Simulation summary

r2SCAN + SOC predicts that C15H10O2 (P-1, No. 2) has a VB spin splitting of 0.00 meV, a k-linear spin-splitting coefficient of the valence band of 0.00 eV Å, a spin splitting of the conduction band of 0.00 meV and a k-linear conduction-band spin-splitting coefficient of 0.00 eV Å. r2SCAN shifted to the HSE06 gap gives NaBiF6 (R-3) a refractive index in the long-wavelength limit of 1.48, a clamped-ion dielectric permittivity ε(∞) of 2.19, a refractive index n (λ = 589 nm) of 1.50, an optical birefringence (λ → ∞) of 0.002, a birefringence Δn at 589 nm of 0.002 and an Abbe number V_d of 42. r2SCAN meta-GGA gives Ti3N (titanium nitride) (P6322, No. 182) a G of 76.6 GPa, a Young's modulus of 200 GPa, a Poisson coefficient of 0.30, a crystal density of 4.75 g/cc, a modulus of hydrostatic compression of 169 GPa and a universal elastic anisotropy index of 0.22. Measurements on In2Te (phase not stated) find a density of 6.47 g/cm³. r2SCAN+rVV10 gives In2Te (Cmcm) a G of 16.5 GPa, a Young's modulus of 42.7 GPa, a Poisson coefficient of 0.29, a crystal density of 6.62 g/cc, a modulus of hydrostatic compression of 34.2 GPa and a universal elastic anisotropy index of 3.8. r2SCAN meta-GGA gives intermetallic WNi6Rh (I4/mmm, No. 139) a real part ε_1 of the complex permittivity for 633 nm light of -8.2 and an ε_2 at 633 nm of 35. r2SCAN shifted to the HSE06 gap predicts that BaZnOSe (Cmcm) has a threshold energy for direct absorption of 1 per micrometer of 3.38 eV, a theoretical absorption onset relative to the band gap of 0.37 eV, a threshold energy for direct absorption of 10 per micrometer of 4.23 eV, a linear absorption coefficient (direct transitions, 589 nm) of 0.00 per μm and a theoretical maximum power conversion efficiency of a 0.5 μm thick solar cell from direct absorption of 2.4 %. r2SCAN+U shifted to the HSE06 gap gives Cl1 K1 O2 V1 (P21/m, No. 11) a real part of the refractive index for E ∥ b at 589 nm of 1.70, a refractive index along a* (λ = 589 nm) of 1.71 and a refractive index for 589 nm light polarised parallel to the c-axis of 1.82. r2SCAN+rVV10 gives C6H5FN2O4 (Pc, No. 7) a theoretical slope of the minimum direct gap vs. ln(V/V_0) of 0.02 eV and a modulus of hydrostatic compression of 7.9 GPa. r2SCAN meta-GGA predicts that intermetallic YZr2Ag (P4mm, No. 99) has a PDOS(E_F) of yttrium 4d orbitals per eV per atom of Y of 0.97, a PDOS(E_F) of zirconium 4d orbitals per eV per atom of Zr of 0.67 and a PDOS(E_F) of silver 4d orbitals per eV per atom of Ag of 0.035. HSE06 hybrid DFT gives Co3 F4 O2 (P21/c, No. 14) a theoretical bandgap of 2.51 eV. r2SCAN meta-GGA gives intermetallic Ba3Ga4Al2 (C2/m, No. 12) a principal component of the electric field gradient at the aluminum site of 0.57 ×10²¹ V/m², a η_Q(Al) of 0.25, an Al NQCC (absolute value) of 2.04 MHz and a position of the highest-frequency peak in the aluminum NQR spectrum of 0.604 MHz. r2SCAN meta-GGA predicts that intermetallic Ni5Cu2Ga2 (C2/m, No. 12) has a Ni–Ga nearest-neighbor distance of 2.41 Å, a Ni–Cu nearest-neighbor distance of 2.45 Å and a Ni–Ni nearest-neighbor distance of 2.49 Å. r2SCAN meta-GGA gives intermetallic Sr5In5Sn (P-6m2, No. 187) a n(In 5s) per atom summed over filled states of 1.2, a centroid of the occupied In 5s PDOS (E_F = 0) of -5.38 eV, a n(In 5p) per atom summed over filled states of 2.6, a centroid of the occupied In 5p PDOS (E_F = 0) of -2.30 eV, a n(Sn 5s) per atom summed over filled states of 1.7 and a centroid of the occupied Sn 5s PDOS (E_F = 0) of -6.63 eV. r2SCAN+U shifted to the HSE06 gap predicts that MnNbO4 (manganese niobium oxide) (C2/m, No. 12) has a refractive index in the long-wavelength limit of 2.15, a clamped-ion dielectric permittivity ε(∞) of 4.62, a refractive index n (λ = 589 nm) of 2.28, an optical birefringence (λ → ∞) of 0.163, a birefringence Δn at 589 nm of 0.350 and a threshold energy for direct absorption of 1 per micrometer of 2.55 eV. r2SCAN meta-GGA predicts that Ni9Ge4B2 (I-42m) has a ρλ product along the least favorable axis of 31.1 ×10⁻¹⁶ Ω m². r2SCAN meta-GGA predicts that intermetallic Ag5Au2Bi (Immm, No. 71) has a spectral reflectance R(λ) at 450 nm of 69 %, a spectral reflectance R(λ) at 550 nm of 74 %, a spectral reflectance R(λ) at 633 nm of 75 % and a spectral reflectance R(λ) at 650 nm of 75 %. r2SCAN+rVV10 predicts that C6H6Cl2CuN4 (P-1, No. 2) has a net magnetization of 0.05 μ_B/atom. r2SCAN+rVV10 gives C22H22CoN8O6S2 (P-1, No. 2) an elastic tensor component C11 of 18.6 GPa, an elastic tensor component C12 of 5.8 GPa, an elastic tensor component C13 of 9.6 GPa, an elastic tensor component C22 of 31.2 GPa, an elastic tensor component C23 of 14.3 GPa and an elastic tensor component C33 of 35.0 GPa. r2SCAN+rVV10 predicts that C20H28AuS6 (P-1) has an average volume of gold atoms by Bader partitioning of 21.4 Å3, an average volume of carbon atoms by Bader partitioning of 9.2 Å3, an average volume of hydrogen atoms by Bader partitioning of 6.8 Å3 and an average volume of sulfur atoms by Bader partitioning of 25.3 Å3. r2SCAN meta-GGA predicts that intermetallic Mg6Zn7 (R-3m, No. 166) has a bulk modulus B of 63 GPa. r2SCAN meta-GGA predicts that intermetallic TiIrZnGa (F-43m, No. 216) has a n(Ti 3d) per atom summed over filled states of 3.1, a centroid of the occupied Ti 3d PDOS (E_VBM = 0) of -2.15 eV, a n(Ir 5d) per atom summed over filled states of 8.1, a centroid of the occupied Ir 5d PDOS (E_VBM = 0) of -3.22 eV, a n(Zn 3d) per atom summed over filled states of 9.9 and a centroid of the occupied Zn 3d PDOS (E_VBM = 0) of -8.00 eV. r2SCAN meta-GGA gives KPuF6 (P-31c) a Pu–F nearest-neighbor distance of 2.06 Å and a K–F nearest-neighbor distance of 2.64 Å. r2SCAN meta-GGA predicts that CrPd14Ge (chromium palladium germanide) (P4/mmm, No. 123) has a g(E_F) of 1.25 per eV per atom. r2SCAN meta-GGA gives Sr2Rh2Ge (strontium rhodium germanide) (C2/c, No. 15) an imaginary part of the dielectric constant due to interband transitions at 0.5 eV of 30, an imaginary part of the dielectric constant due to interband transitions at 0.75 eV of 27, an imaginary part of the dielectric constant due to interband transitions at 1 eV of 25, an imaginary part of the dielectric constant due to interband transitions at 1.25 eV of 22, an imaginary part of the dielectric constant due to interband transitions at 1.5 eV of 21 and an imaginary part of the dielectric constant due to interband transitions at 2 eV of 18.